Computed values

We ran r2SCAN on Ga2ScAlO6 (space group R3) (R3 order with 88% unlike pairs) (remark: doubtful: it includes the strain energy of another functional's geometry) and found that its energy relative to the R3 order with 75% unlike pairs is 4.397 meV/atom. We ran PW91 on In2GaAlS6 (space group R3) (R3 order with 50% unlike pairs) (remark: doubtful: it includes the strain energy of another functional's geometry) and found that its energy relative to the R3 order with 75% unlike pairs is 2.046 meV/atom.